Computed values

Crystal; Space group; System; Method; Remark; Result
MnCo5Pt4; C2; (110) surface; r2SCAN meta-GGA; -; surface energy 2.00 J/m2
ordered Sn0.25Ge0.75O2; Immm; -; r2SCAN meta-GGA; -; net magnetic moment 0.00 μB/atom
Be5TiN4; P63/mmc; -; r2SCAN meta-GGA; -; bulk modulus 228 GPa
Cu15Mg6Cd4Sb5O30; P-1; -; r2SCAN+rVV10; -; "shear modulus 43 GPa; Young's modulus 113 GPa"
B5AsP4 (111) surface; C2221; -; r2SCAN+rVV10; may be polar; surface energy 2.38 J/m2
orthorhombic Ni3Sb (010) surface; -; slab: large; r2SCAN meta-GGA; -; adsorption energy of F by r2SCAN -0.33 eV
Rh5Pt2 (0001) surface; R-3m; -; RPBE; -; adsorption energy of H by RPBE -0.13 eV
Y2AcSeS3 (130) surface; Cmcm; -; r2SCAN meta-GGA; -; work function 2.28 eV